orthorhombic CrIr (Pmma, orthorhombic)
functional: vdW-DF3-opt1
density of states within about 0.2 eV of the Fermi level: 0.874 states/eV per atom
mean Fermi velocity: 3.898 10⁵ m/s

Y2AsPSe8 (C2)
functional: rVV10
mean electron mass: 0.70 electron masses

monoclinic Y₂ScCu₂AgO₆ (C2, monoclinic)
functional: PBEsol
volume: 14.5 Å³ per atom

triclinic ordered CuIn₀.₅Al₀.₅SSe (P1, triclinic)
functional: r²SCAN+SOC
mean electron mass: 0.15 electron masses

NiAs-type BaO (P63/mmc)
functional: LDA
lowest optical phonon at the zone centre (negative if imaginary): 89.65 cm⁻¹

orthorhombic ordered Mg₀.₅Cd₀.₂₅Hg₀.₂₅S₀.₂₅Se₀.₇₅ (Amm2, orthorhombic)
functional: PBEsol
mean electron mass: 0.12 electron masses

orthorhombic Ca₂Y₂AgAuTe₆ (Amm2, orthorhombic), -1% biaxial strain in the (001) plane
functional: HSEsol
calculated band gap: 1.22 eV

orthorhombic TiTaGaAl (Pmmm, orthorhombic)
functional: MACE-MPA-0 (machine-learned potential)
lowest optical phonon at the zone centre (negative if imaginary): 112.3 cm⁻¹

trigonal Mg₂HgZn₃Se₆ (P3m1, trigonal)
functional: PBEsol
elastic constant C13: 36.89 GPa
elastic constant C33: 96.20 GPa
elastic constant C44: 16.09 GPa
Poisson's ratio (Hill average): 0.343
longitudinal speed of sound in a polycrystal: 3.962 km/s
transverse speed of sound in a polycrystal: 1.938 km/s

monoclinic WTa₂S₂Se₄ (Cm, monoclinic)
functional: r²SCAN+D3(BJ)
mean distance from the Ta site to its 6 nearest neighbours: 2.538 Å

RbLiSe (P4/nmm)
functional: HSE06+BSE
refractive index at 589 nm with excitons: 2.327

monoclinic AgInSe₂O₈ (C2/m, monoclinic)
functional: SevenNet-0 (machine-learned potential)
volume: 15.9 Å³ per atom

orthorhombic BeHgMnTe₃ (Imm2, orthorhombic)
functional: LDA
remark: not the ground state; doubtful: it includes the strain energy of another functional's geometry
energy of formation: 0.03 eV per atom

tetragonal Ni₃In (I4/mmm, tetragonal)
functional: HSE06
elastic constant C13: 156.8 GPa
elastic constant C33: 188.4 GPa
elastic constant C44: 92.58 GPa
Poisson's ratio (Hill average): 0.355
longitudinal speed of sound in a polycrystal: 4.979 km/s
transverse speed of sound in a polycrystal: 2.359 km/s

tetragonal BaSrCa₂Zn (P4/mmm, tetragonal)
functional: r²SCAN+SOC
energy of formation: -0.03 eV per atom

monoclinic ordered WSe₀.₅STe₀.₅ (Cm, monoclinic), +1% uniaxial strain along [001]
functional: r²SCAN+rVV10
lattice constant a: 27.15 Å
lattice constant b: 3.280 Å
lattice constant c: 5.721 Å
density: 8.476 g/cm³
mean distance to the nearest neighbour: 2.482 Å
shortest distance from W to its first shell of neighbours: 2.394 Å